Calculated properties

RPBE//r2SCAN+rVV10 run on Ge(111)–H (one H per surface Ge) after uptake of 7.2 O per nm², reaction H2O(g) → O(surface) + H2(g), 1.25 nm^2 surface supercell (remark: r2SCAN+rVV10 missed its lab check on metals) finished: mean differential reaction energy over the range from zero to this coverage = 0.06 eV